Simulation summary

At the LDA level, GeSi6C in R3m shows a mean atomic volume of 17.8 Å3/atom.

According to rVV10, GeSe in No. 59 has a D_calc of 5.197 g/cm3, a mean distance to the closest neighbouring atom of 2.717 angstrom, a lattice constant a of 4.035 angstrom, a lattice parameter b of 5.778 angstrom, a c-axis length of 4.155 angstrom and an average of the 3 shortest interatomic distances from the Ge site of 2.775 angstrom. In experiments on GeSe (orthorhombic, Pnma), the density is 5.52 g/cm³.

According to PBEsol, CaZnGa4O8 in F-43m has an arithmetic mean of the Voigt and Reuss shear moduli of 52.65 GPa, an E_VRH of 143.0 GPa, a maximum zone-centre vibrational frequency of the computational cell of 734.6 cm-1, a ΔH_mix relative to ZnGa2O4 (Fd-3m) and CaGa2O4 (Fd-3m) of 14.20 meV atom⁻¹, a Poisson's ratio (Hill) of 0.358 and an isotropic aggregate VP of 6.603 km/s.

According to PET-OMat-S (machine-learned potential), Ni2PdGe4 in No. 166 ((0001) biaxial strain, ε∥ = +4.5%, ε⊥ = 0) has an E_strain of 47.06 meV atom⁻¹ and an average of the two in-plane principal stresses (tension taken as positive) of 9.428 GPa.

At the rVV10 level, GaS in R-3m (+0.75% shear strain between [11-20] and [0001]) shows a lowest zone-center optical phonon frequency (negative if imaginary) of 70.90 cm-1.

At the r2SCAN level, RbIO3 in No. 160 shows a formation energy from the elements of -1.05 eV atom⁻¹.

According to r2SCAN, ordered LuScS2Br1.5Cl0.5 in No. 42 (remark: doubtful: it includes the strain energy of another functional's geometry) has a formation energy from the elements of -2.26 eV atom⁻¹.

According to LDA, CSe2 in No. 64 (at 4.5 GPa) (remark: without LO-TO splitting) has a highest phonon wavenumber at q = 0 (without LO–TO splitting) of 1273 cm-1.

At the PBEsol level, FeNi6Sb in No. 65 (remark: without LO-TO splitting) shows a highest phonon wavenumber at q = 0 (without LO–TO splitting) of 294 cm-1.

According to PBEsol+D3(BJ), MgGa2S2Te2 in C2 has a mean atomic volume of 25.3 Å3/atom.

According to PET-OMat-S (machine-learned potential), Ta2Nb7 in C2/m has a mean atomic volume of 18.3 Å3/atom.

At the HSE06 level, Li4OBr2 in I4/mmm shows a theoretical lowest direct bandgap of 6.176 eV.